First-principles data

formula; system; theory; result
TS for cleavage of the Zr-O bond of the ZrO₂ cluster model Zr(OH)₃-OZr(OH)₃ by acid hydrolysis with aqueous H₃O⁺; "4 further explicit waters, etchant at 1 mol/L, hydrolysis; at this point: Zr-O breaks"; B3LYP-D4/C-PCM; "Zr(central)–O(leaving) bond length 3.095 Å; imaginary frequency magnitude 127 cm⁻¹"
first transition state for Zr-O bond cleavage by F⁻ in the ZrO₂ cluster model Zr(OH)₃-OZr(OH)₃ in water; "4 further explicit waters, etchant at 1 mol/L, a path on which the metal first binds the new group; at this point: Zr-F forms"; B3LYP-D4/C-PCM; "Zr(central)–O(leaving) bond length 2.155 Å; imaginary frequency magnitude 75 cm⁻¹; length of the forming Zr–F bond 2.825 Å; forming bond–leaving group bond angle 76 degrees"
fifth transition state in the aqueous cleavage of the Zr-O bond of Zr(OH)2F-OZr(OH)3 (a cluster model of ZrO2) by H2O2 (keeping its O-O bond); "3 further explicit waters, etchant at 1 mol/L, a path on which the metal first binds the new group; at this point: Zr-O breaks"; B3LYP-D4/C-PCM; "Zr(central)–O(leaving) bond length 3.253 Å; imaginary frequency magnitude 74 cm⁻¹"